Calculated properties

Cd₅Mn₂Fe₈Ga₆S₂₈ [No. 1] by HSE06 hybrid DFT → calculated least direct gap 2.27 eV
TaVI₆ [No. 84] by r2SCAN+U+rVV10 → calculated least direct gap 0.18 eV
In₂GeSe₂ [No. 160] by r2SCAN+rVV10 → calculated least direct gap 0.67 eV
AgMo(PO4)F2 [P212121] by r2SCAN+rVV10 → calculated least direct gap 0.59 eV